Calculated properties

At the PBE0-D3(BJ)//ωB97X-D3(BJ) level, the gas-phase reaction Ru(C2H5)Cp(CO)2 + cyclo[NHSiH2NHSiH2] → Ru(NHSiH2NHSiH2CH2CH3)Cp(CO)2 (second reactant: a molecular model of a silazane ring of two Si; surface modeled: silicon nitride) (remark: not checked against measurements; a structure keeps a stray imaginary mode) shows a 298 K activation enthalpy for the singlet channel measured from the separated-reactant asymptote of 193.0 kJ mol⁻¹.

At the r²SCAN-D4//ωB97X-D3(BJ) level, the gas-phase reaction MoOF4 + cyclo[OSiH2OSiH2] → MoO(OSiH2OSiH2F)F3 (second reactant: a molecular model of a siloxane ring of two Si; surface modeled: silica) (remark: not checked against measurements) shows a 298 K activation enthalpy for the singlet channel measured from the separated-reactant asymptote of -29.9 kJ mol⁻¹.

At the CCSD(T)//ωB97X-D3(BJ) level, the gas-phase addition pathway from MoO₂I₂ + SiH₂Cl₂ to MoO(SiH₂ClO)ClI₂ (remark: not checked against measurements; its basis overbinds saddles with such heavy atoms, so the barrier is probably too low) shows a 298 K activation enthalpy for the singlet channel measured from the separated-reactant asymptote of 78.0 kJ mol⁻¹.

According to PBE0-D3(BJ)//ωB97X-D3(BJ), the gas-phase addition WO2Cl2 + Si2H6 → W(SiH3O)2Cl2 (remark: not checked against measurements; spin-contaminated; strong spin-orbit coupling is left out) has a 298 K activation enthalpy for the singlet channel measured from the separated-reactant asymptote of 184.1 kJ mol⁻¹.